We ran evGW@r²SCAN on Se_Br in Y₂O₂BrI (space group P4mm, No. 99) (on 1 of 4 sublattice sites) and found that its computed largest eigenvalue gap in the neighborhood of the Fermi level is 2.917 eV and its computed HOMO-LUMO energy gap ΔEHL is 2.298 eV.
When Mg2SeTe (space group R3m) is calculated with HSE12, the computed direct band gap is 2.860 eV.
When Ga_Si in ZrCo₃Si₂ (space group P6/mmm, No. 191) (on 1 of 12 sublattice sites) is calculated with r²SCAN, the ΔE_sub is 1.13 eV.
We ran HSE on Nb2CoNi3 (space group P63/mmc) and found that its near-Fermi-level density of states (DOS, window half-width ≈ 0.4 eV) is 0.510 states/eV per atom, its spin polarization near the Fermi level is -5.05 % and its largest on-site spin moment is 2.006 Bohr magnetons.
We ran SevenNet-0 (machine-learned potential) on Ti₂Ag₅ (space group I4/mmm, No. 139) (remark: without LO-TO splitting) and found that its top zone-centre optical mode is 232 cm-1.
When NpB12 (space group Fm-3m) is calculated with LDA, the near-Fermi-level density of states (DOS, window half-width ≈ 0.4 eV) is 0.562 states/eV per atom and the largest on-site spin moment is 0.000 Bohr magnetons.
When orthorhombic lanthanum indate (space group Pnma, No. 62) is calculated with AM05, the computed largest eigenvalue gap in the neighborhood of the Fermi level is 2.867 eV and the computed HOMO-LUMO energy gap ΔEHL is 2.867 eV.
When neutral Zr_Cu in ZrNiCuAl (space group P3̄m1, No. 164) (pure-element reservoirs, 32-atom supercell) is calculated with GGA-PBEsol, the ΔEf is 2.65 eV.